r2SCAN+rVV10 gives Se2S (space group C2) (at a temperature of 600 K) a median MFP of heat-carrying phonons of 5.1 nm, a median v_g of heat-carrying phonons of 1.9 km/s and a median relaxation time of heat-carrying phonons of 2.4 ps.
r2SCAN+rVV10 predicts that Ba5Sb3F (space group I4/mcm) (at 300 K) has a median MFP of heat-carrying phonons of 5.8 nm, a median v_g of heat-carrying phonons of 1.4 km/s and a median relaxation time of heat-carrying phonons of 4.0 ps.
DFT-r2SCAN predicts that copper(III) fluoride (space group R-3c) (at a temperature of 300 K) has a median MFP of heat-carrying phonons of 29 nm, a median v_g of heat-carrying phonons of 3.2 km/s and a median relaxation time of heat-carrying phonons of 7.9 ps.
r2SCAN+rVV10 predicts that CsTmCoS3 (space group Cmcm) (at a temperature of 600 K) has a median MFP of heat-carrying phonons of 7.9 nm, a median v_g of heat-carrying phonons of 1.7 km/s and a median relaxation time of heat-carrying phonons of 4.9 ps.
DFT-r2SCAN predicts that spinel ZnSc2Se4 (at a temperature of 300 K) has a median MFP of heat-carrying phonons of 100 nm, a median v_g of heat-carrying phonons of 2.4 km/s and a median relaxation time of heat-carrying phonons of 33 ps.
r2SCAN+rVV10 gives CuIn5Se8 (space group P-42m) (at a temperature of 300 K) a median MFP of heat-carrying phonons of 57 nm, a median v_g of heat-carrying phonons of 1.6 km/s and a median relaxation time of heat-carrying phonons of 30 ps.
r2SCAN+rVV10 gives Ba3Mg2As4 (space group C2/m) (at a temperature of 600 K) a median MFP of heat-carrying phonons of 12 nm, a median v_g of heat-carrying phonons of 2.0 km/s and a median relaxation time of heat-carrying phonons of 4.9 ps.
DFT-r2SCAN predicts that Li8PuO6 (space group R-3) (at a temperature of 300 K) has a median MFP of heat-carrying phonons of 35 nm, a median v_g of heat-carrying phonons of 3.4 km/s and a median relaxation time of heat-carrying phonons of 8.1 ps.
DFT-r2SCAN predicts that Ca8P5Cl (space group I-4) (at a temperature of 300 K) has a median MFP of heat-carrying phonons of 11 nm, a median v_g of heat-carrying phonons of 2.9 km/s and a median relaxation time of heat-carrying phonons of 3.4 ps.
DFT-r2SCAN gives CeHf7O16 (space group P-1) (at 300 K) a median MFP of heat-carrying phonons of 30 nm, a median v_g of heat-carrying phonons of 2.8 km/s and a median relaxation time of heat-carrying phonons of 10 ps.
DFT-r2SCAN predicts that CuMg30AlO32 (space group P4/mmm) (at a temperature of 300 K) has a median MFP of heat-carrying phonons of 150 nm, a median v_g of heat-carrying phonons of 5.9 km/s and a median relaxation time of heat-carrying phonons of 28 ps.
r2SCAN+U predicts that CaNi2TeO6 (space group R3) (at a temperature of 300 K) has a median MFP of heat-carrying phonons of 61 nm, a median v_g of heat-carrying phonons of 3.4 km/s and a median relaxation time of heat-carrying phonons of 12 ps.
r2SCAN+rVV10 gives zirconium nitride bromide (space group Pmmn) (at a temperature of 300 K) a median MFP of heat-carrying phonons of 16 nm, a median v_g of heat-carrying phonons of 3.0 km/s and a median relaxation time of heat-carrying phonons of 6.1 ps.
DFT-r2SCAN predicts that La2ScAlO6 (space group P21/c) (at a temperature of 300 K) has a median MFP of heat-carrying phonons of 36 nm, a median v_g of heat-carrying phonons of 3.2 km/s and a median relaxation time of heat-carrying phonons of 11 ps.
DFT-r2SCAN predicts that ScSeS (space group C2/m) (at a temperature of 300 K) has a median MFP of heat-carrying phonons of 26 nm, a median v_g of heat-carrying phonons of 2.4 km/s and a median relaxation time of heat-carrying phonons of 11 ps.
DFT-r2SCAN gives Y2MnScS6 (space group P21/c) (at a temperature of 600 K) a median MFP of heat-carrying phonons of 5.5 nm, a median v_g of heat-carrying phonons of 2.5 km/s and a median relaxation time of heat-carrying phonons of 2.0 ps.